{"compound": "NpIBr₆", "space_group": "C2/m, #12", "method": "r²SCAN+rVV10", "Br 4p-band center vs. VBM (occupied states) [eV]": -1.77}
{"compound": "CsCuPuSe₃", "space_group": "Cmcm, #63", "method": "r²SCAN+rVV10", "Pu 5f-band center vs. VBM (occupied states) [eV]": -1.38, "Se 4p electron count per atom (filled states)": 4.6, "Se 4p-band center vs. VBM (occupied states) [eV]": -2.44}
{"compound": "Sr₃Sn₂As₄", "space_group": "C2/c, #15", "method": "r²SCAN+rVV10", "As 4p-band center vs. VBM (occupied states) [eV]": -1.91}
{"compound": "KAgPuS3", "space_group": "Cmcm", "method": "r²SCAN+rVV10", "Pu 5f-band center vs. VBM (occupied states) [eV]": -1.42, "S 3p electron count per atom (filled states)": 4.6, "S 3p-band center vs. VBM (occupied states) [eV]": -2.42}
{"compound": "Ba₂BiMnS₅", "space_group": "Cmc2₁, #36", "method": "r²SCAN+rVV10", "Mn 3d-band center vs. VBM (occupied states) [eV]": -2.71, "S 3p electron count per atom (filled states)": 5.0, "S 3p-band center vs. VBM (occupied states) [eV]": -2.07}
{"compound": "Li2BaGeTeS3", "space_group": "Cm", "method": "r²SCAN+rVV10", "Te 5s-band center vs. VBM (occupied states) [eV]": -10.04, "Te 5p electron count per atom (filled states)": 4.9, "Te 5p-band center vs. VBM (occupied states) [eV]": -1.40, "S 3p electron count per atom (filled states)": 5.0, "S 3p-band center vs. VBM (occupied states) [eV]": -2.17}
{"compound": "BaCe2FeS5", "space_group": "I4/mcm", "method": "r2SCAN", "Fe 3d-band center vs. VBM (occupied states) [eV]": -3.64, "S 3p electron count per atom (filled states)": 4.8, "S 3p-band center vs. VBM (occupied states) [eV]": -3.39}
{"compound": "Na₂Pa₂Te₅", "space_group": "Cmce, #64", "method": "r²SCAN+rVV10", "Te 5p-band center vs. VBM (occupied states) [eV]": -2.80}
{"compound": "AgBiSnS₃", "space_group": "P2₁/m, #11", "method": "r²SCAN+rVV10", "Sn 5s-band center vs. VBM (occupied states) [eV]": -5.48, "Sn 5p electron count per atom (filled states)": 1.6, "S 3p electron count per atom (filled states)": 4.7, "S 3p-band center vs. VBM (occupied states) [eV]": -2.74}
{"compound": "Si₂Te₂I", "space_group": "P1̄, #2", "method": "r²SCAN+rVV10", "I 5p-band center vs. VBM (occupied states) [eV]": -2.65}
{"compound": "TlCaTiCl6", "space_group": "C2/c", "method": "r²SCAN+U+rVV10", "Cl 3p-band center vs. VBM (occupied states) [eV]": -3.05}
{"compound": "wurtz-stannite Cu₂FeSiS₄", "method": "r2SCAN", "S 3p-band center vs. VBM (occupied states) [eV]": -4.36}
{"compound": "Ba₁₂FeSi₃S₂₀", "space_group": "Pm, #6", "method": "r²SCAN+rVV10", "S 3p-band center vs. VBM (occupied states) [eV]": -2.00}
{"compound": "RbCeCl₄", "space_group": "Pnma, #62", "method": "r²SCAN+U", "Cl 3p-band center vs. VBM (occupied states) [eV]": -2.51}
{"compound": "La₂Te₃ (dilanthanum tritelluride)", "space_group": "Pnma, #62", "method": "r²SCAN+rVV10", "Te 5p-band center vs. VBM (occupied states) [eV]": -2.12}
{"compound": "AgPbBiCl₆", "space_group": "P3̄1c, #163", "method": "r²SCAN+rVV10", "Bi 6s-band center vs. VBM (occupied states) [eV]": -9.69, "Bi 6p electron count per atom (filled states)": 1.8, "Cl 3p electron count per atom (filled states)": 5.5, "Cl 3p-band center vs. VBM (occupied states) [eV]": -2.62}
{"compound": "Np₂BrCl₅", "space_group": "Pm, #6", "method": "r²SCAN+U", "Cl 3p-band center vs. VBM (occupied states) [eV]": -3.14}
{"compound": "Pb₃Se₂I₂", "space_group": "C2/m, #12", "method": "r²SCAN+rVV10", "I 5p-band center vs. VBM (occupied states) [eV]": -2.19}
{"compound": "Ba₂CaIn₂As₄", "space_group": "C2/m, #12", "method": "r²SCAN+rVV10", "As 4s-band center vs. VBM (occupied states) [eV]": -10.22, "As 4p electron count per atom (filled states)": 4.3, "As 4p-band center vs. VBM (occupied states) [eV]": -2.14}
{"compound": "RbIn₃S₅", "space_group": "P2/m, #10", "method": "r²SCAN+rVV10", "S 3p-band center vs. VBM (occupied states) [eV]": -1.95}
{"compound": "TlAgTe", "space_group": "Pnma, #62", "method": "r²SCAN+rVV10", "Te 5s-band center vs. VBM (occupied states) [eV]": -11.10, "Te 5p electron count per atom (filled states)": 4.5, "Te 5p-band center vs. VBM (occupied states) [eV]": -2.43}
{"compound": "K₂Sb₂Te₃S", "space_group": "P1, #1", "method": "r²SCAN+rVV10", "Te 5s-band center vs. VBM (occupied states) [eV]": -10.32, "Te 5p electron count per atom (filled states)": 4.6, "Te 5p-band center vs. VBM (occupied states) [eV]": -1.67, "S 3p electron count per atom (filled states)": 4.8, "S 3p-band center vs. VBM (occupied states) [eV]": -2.24}
{"compound": "AuGaSe₂", "space_group": "C2, #5", "method": "r²SCAN+rVV10", "Se 4p-band center vs. VBM (occupied states) [eV]": -3.07}
{"compound": "BaPb5S6", "space_group": "C2/m", "method": "r²SCAN+rVV10", "S 3p-band center vs. VBM (occupied states) [eV]": -2.21}
{"compound": "C₂₂H₃₀NiS₄", "space_group": "P1̄, #2", "method": "r²SCAN+rVV10", "S 3p-band center vs. VBM (occupied states) [eV]": -3.73}
{"compound": "Cs₂HgTaBr₆", "space_group": "Pmmn, #59", "method": "r²SCAN+rVV10", "Br 4p-band center vs. VBM (occupied states) [eV]": -3.67}
{"compound": "Al₂BiSb", "space_group": "I4̄2d, #122", "method": "r²SCAN+rVV10", "Sb 5s-band center vs. VBM (occupied states) [eV]": -9.64, "Sb 5p electron count per atom (filled states)": 3.6, "Sb 5p-band center vs. VBM (occupied states) [eV]": -2.80}
{"compound": "GaSCl", "space_group": "Pmn2₁, #31", "method": "r²SCAN+rVV10", "Cl 3p-band center vs. VBM (occupied states) [eV]": -1.41}
{"compound": "CsLiTl₂Se₂", "space_group": "Pmc2₁, #26", "method": "r²SCAN+rVV10", "Se 4p-band center vs. VBM (occupied states) [eV]": -1.27}
{"compound": "CaLaAgSe₃", "space_group": "Cmcm, #63", "method": "r²SCAN+rVV10", "Se 4p-band center vs. VBM (occupied states) [eV]": -2.09}
{"compound": "C₁₂H₂₂IPSi", "space_group": "P2₁, #4", "method": "r²SCAN+rVV10", "I 5p-band center vs. VBM (occupied states) [eV]": -0.08}
{"compound": "CsBiCdCl₆", "space_group": "P312, #149", "method": "r²SCAN+rVV10", "Cd 4d-band center vs. VBM (occupied states) [eV]": -6.62, "Cl 3p electron count per atom (filled states)": 5.6, "Cl 3p-band center vs. VBM (occupied states) [eV]": -1.49}